PBE0-D3(BJ)//ωB97X-D3(BJ) gives the electron-induced dipolar dissociation of gaseous SiH2BrI into I⁻ and SiH2Br⁺ (remark: not checked against measurements) a thermochemical threshold energy at 0 K of 8.01 eV. transition-state theory on rev-vdW-DF2//r2SCAN+rVV10 gives tetrakis(ethylmethylamido)hafnium adsorbed on a full inhibitor layer of 3-hexyne (bound by hexyne → C6H9* + ½ H2; 3.2 per nm²), less one molecule per cell, on clean (0001) surface of ruthenium (1.57 nm² slab cell, gas phase at 10 Pa) (remark: not checked against measurements; with estimated vibrations) a log10 of the equilibrium fractional coverage by the intact molecule, ignoring reactions (250 °C) of -11.5. DFT (r2SCAN) predicts that the Σ15 (5-12)[11-2] symmetric tilt grain boundary in bcc W has a shortest W-W distance of 2.50 Å. hybrid DFT (HSE06) gives an interstitial F atom (F_{i}) in α-Al2O3 [R-3c] (remark: a lower state may be missing; this method missed its lab check) a lowest stable charge of -1 e. DFT-PBEsol predicts that N at the coincidence interface of Rh(111) with O-terminated α-quartz SiO2(0001) (one solute atom per 0.81 nm², matched at 13:4 surface cells, rotated by 13.9°, SiO2 strained by -1.5% and -1.5%) (remark: not checked against measurements; an idealized interface, with no sites tried inside the SiO2) has a segregation energy from an interstitial site in bulk Rh (negative if bound) (most stable site) of -0.95 eV. PBE0-D3(BJ)/SMD//B3LYP-D4 gives Si(OH)2F–CH3 + F⁻(aq) (Si–C cleavage, low-k OSG cluster model) (1 M etchant, 3 more waters treated explicitly, associative channel) (remark: this method missed its lab check) a Gibbs energy barrier at 25 °C (largest rise from the reactants or any minimum reached first) of 169.2 kJ/mol and a log10 of the Eyring rate per bond in s⁻¹ (25 °C, 1 mol/L of etchant) of -16.8. r2SCAN+rVV10 predicts that the reaction O-H* + Hf(NMe2)4 → O-Hf(NMe2)3* + HNMe2 (Hf(NMe2)4 = tetrakis(dimethylamido)hafnium) at a full inhibitor layer of butanethiol (bound by BuSH + OH* → C4H9S* + H2O; 5.2 per nm²), less one molecule per cell, on non-crystalline InGaZnO4 with 6.9 surface OH groups per square nanometer (1.16 nm² supercell) (remark: a surface atom is drawn up, over an unknown barrier; an unconfirmed saddle; one patch of a glass that a learned potential made; the slab has a lower form) has a reacting H-N distance at the transition state of 1.34 Å, a reacting Hf-O distance at the transition state of 2.21 Å, a reacting O-H distance at the transition state of 1.18 Å and a reacting Hf-N distance at the transition state of 2.26 Å. optB88-vdW//rev-vdW-DF2 predicts that HI adsorbed on Rh(111) (remark: the same calculation in rev-vdW-DF2 missed its lab check; some starts fell apart, so it may be short-lived) has an adsorption energy (negative if bound) of -0.77 eV. hybrid DFT (HSE06) gives C interstitial migration in c-BN (path: the lowest for long-range travel, charge 0) (remark: not checked against measurements) a migration barrier of 1.91 eV. RPBE on rescaled r2SCAN geometries gives an interstitial O atom (O_{i}) in AlTi [P4/mmm] (lowest-energy site, O coordinated by 1 Al and 4 Ti, relative to gas-phase O2) (remark: not checked against measurements; run without spin, though r2SCAN would give the crystal moments) a solution energy (without zero-point energy) of -3.03 eV and a solution energy (with zero-point energy from r2SCAN) of -2.99 eV. r2SCAN+rVV10 predicts that BuPO3H2 adsorbed on TiN(111), with a full layer of O in the places of the next N (associative (non-dissociative) adsorption at 0.68 nm⁻²) (remark: an idealized termination; at best metastable, as a reacted form is lower in r2SCAN+rVV10; a bond of the surface opens) has a net Bader charge on the adsorbate of 0.13 e and a work function change on adsorption of -1.39 eV. PBEsol on r2SCAN geometries gives copper impurity atoms dissolved in HfC [Fm-3m] (rich conditions defined by equilibrium with the elemental solids or by vacancy formation energies falling to zero, other intermetallic or compound phases disregarded) (remark: the same calculation in r2SCAN missed its lab check; this route is in doubt) an equilibrium activation energy of diffusion by Hf vacancies, from its most stable site (Hf-rich) of 14.58 eV and an equilibrium activation energy of diffusion by Hf vacancies, from its most stable site (C-rich) of 10.92 eV. PBE0-D3(BJ)/SMD//B3LYP-D4 predicts that F⁻ attack on a TaO(OH)2-OTaO(OH)2 cluster representing Ta2O5 with Ta–O bond rupture in aqueous medium (3 extra explicit H2O, [etchant] = 1 M, incoming ligand coordinates to the metal first) (remark: this method missed its lab check; the change with temperature is unreliable; the metal has fewer neighbors than in many solids, so may react far more easily than its film; the metal may hold too few waters; ωB97M-V's barriers on metals are below measured ones; forms with a further bridge, which can be much lower, were left out) has a log10 of the Eyring rate per bond in s⁻¹ (80 °C, 1 mol/L of etchant) of 5.3. ωB97M-V without VV10//ωB97X-D3(BJ) gives gaseous Ta(OMe)2 (name: dimethoxotantalum) (remark: not checked against measurements; a ground state's spin is unsure) a mean static electronic polarizability of 14.9 Å³. r2SCAN+rVV10 gives the reaction N-H* + Ru(EtCp)(dmpd) → N-Ru(dmpd)* + EtCpH (Ru(EtCp)(dmpd) = (2,4-dimethylpentadienyl)(ethylcyclopentadienyl)ruthenium) at a full inhibitor layer of butanal (bound by butanal → C4H8O*; 0.9 per nm²) on amorphous Si3N4 with 4.3 NH2 and 4.3 NH per nm² (1.16 nm² cell) (remark: not checked against measurements; crowded by its periodic images; its edge-sharing tetrahedra may be unusually reactive; one patch of a glass that a learned potential made; the slab has a lower form) an activation barrier (from the adsorbed state) of 2.08 eV. DFT (r2SCAN) gives Sn3Au3K [Pmmn] (r2SCAN-optimized geometry with lattice parameters a < b < c) a ballistic conductance per area (across the (001) plane) of 0.394 ×10¹⁵ S/m², a ballistic conductance per area (across the (100) plane) of 0.401 ×10¹⁵ S/m², a ballistic conductance per area (across the (010) plane) of 0.312 ×10¹⁵ S/m², a ballistic conductance per area (across the (110) plane) of 0.382 ×10¹⁵ S/m², a ballistic conductance per area (across the (101) plane) of 0.394 ×10¹⁵ S/m² and a ballistic conductance per area (across the (011) plane) of 0.338 ×10¹⁵ S/m². rev-vdW-DF2//r2SCAN+rVV10 predicts that an inhibitor layer of bis(dimethylamino)dimethylsilane (bound by SiMe2(NMe2)2 + H* → SiC4H12N* + C2H7N) on non-crystalline TiO2 with 4.1 surface OH groups per square nanometer (1.46 nm² supercell) (remark: r2SCAN+rVV10 missed its lab check on layers' densities and losses; one patch of a glass that a learned potential made) has a saturation coverage (until sites run out or further molecules gain over 0.6 eV less than the first) of 2.0 molecules per nm². rev-vdW-DF2 predicts that the reaction Ru(Me-amd)2(CO)* → Ru(Me-amd)2* + CO* on Al-terminated RuAl(100) (Me-amd: N,N'-dimethylacetamidinate) has a Ru-C distance in the transition state (breaking bond) of 3.31 Å, a magnitude of the transition state's imaginary frequency (rigid slab) of 67 cm-1, a net Bader charge on the adsorbate in the transition state of -3.30 e and a zero-point correction to the forward barrier of -0.10 eV. CCSD(T)//ωB97X-D3(BJ) gives the gas-phase ion-pair formation e⁻ + TiCpCl2 → TiCpCl⁺ + Cl⁻ + e⁻ (remark: not checked against measurements) a thermochemical threshold energy at 0 K of 7.81 eV. transition-state theory on HSE06-D3(BJ)//r2SCAN+rVV10 with a ωB97M-V cluster correction gives the etch step (*O)2SiF2 + CHF3(g) → (*O)SiF3 + *OCHF2 (CHF3 breaking the Si-O back bond; once the site has reacted with 1 HF) on noncrystalline SiO2 surface with 4.1 OH per 100 Å² (site: Si, initial bonds: F 1.57 Å, F 1.58 Å, O 1.60 Å, O 1.61 Å, bond broken: 1.61 Å, cell area: 1.45 nm²) (remark: r2SCAN+rVV10 missed its lab check on barriers; one patch of a glass that a learned potential made; one site of one small amorphous model; the saddle may be that of another motion; the surface is metastable, as it has a lower form) a log10 of the rate of crossing the barrier in s⁻¹ (from the gas at 1 Torr, per free site, 25 °C) of -35.7, a log10 of the rate of crossing the barrier in s⁻¹ (from the gas at 1 Torr, per free site, 250 °C) of -19.8, a log10 of the rate of crossing the barrier in s⁻¹ (from the gas at 1 Torr, per free site, 600 °C) of -11.1, a log10 of the rate constant of crossing the barrier in s⁻¹ (from the adsorbed state, 25 °C) of -30.1, a log10 of the rate constant of crossing the barrier in s⁻¹ (from the adsorbed state, 250 °C) of -12.3 and a log10 of the rate constant of crossing the barrier in s⁻¹ (from the adsorbed state, 600 °C) of -2.8. ωB97M-V//ωB97X-D3(BJ) gives the gas-phase dissociation SiEt2Cl → SiEt2 + Cl (remark: not checked against measurements) a bond dissociation energy at 0 K of 3.72 eV. LAK ΔSCF on r2SCAN geometries predicts that a Zn atom (neighbours O at 1.91, 1.92, 2.01 and 2.04 Å; nearest metal In at 3.06 Å) in amorphous InGaZnO_x (In/Ga/Zn molar ratio 10/1/1) (sample 4, generated by quenching, no defect introduced) (remark: not checked against measurements; a learned potential made the glass) has a core-level Zn 2p binding-energy shift (relative to its element's mean in the defect-free film) of -0.04 eV. DFT (r2SCAN) predicts that polar orthorhombic (Pca21) Hf0.5Zr0.5O2 with Ga on 12.5% of the cation sites and Ta on 12.5% of the cation sites (stress-free, one quasi-random Hf12Zr12Ga4Ta4O64 cell, uniform polarization reversal with the polar and spacer layers swapping roles) (remark: the same calculation in r2SCAN+rVV10 missed its lab check; another path to the same state is lower; real films switch at far lower fields) has an intrinsic coercive field from the path's steepest slope (forward) of 7.7 MV/cm and an intrinsic coercive field from the path's steepest slope (backward) of 2.9 MV/cm. harmonic transition-state theory on optB88-vdW//rev-vdW-DF2 predicts that the surface reaction Al(iPr-amd)(C2H5)(ads) → Al(C2H5)(ads) + iPr-amd(ads) on CoAl(110) (Al/Co termination) (iPr-amd: N,N'-diisopropylacetamidinate) (remark: the same calculation in rev-vdW-DF2 missed its lab check on barriers) has a log10 of the forward rate constant in s⁻¹ (200 °C) of 4.9, a log10 of the forward rate constant in s⁻¹ (300 °C) of 6.0, a log10 of the forward rate constant in s⁻¹ (400 °C) of 6.7 and a log10 of the backward rate constant in s⁻¹ (300 °C, per site at unit coverages) of 7.4.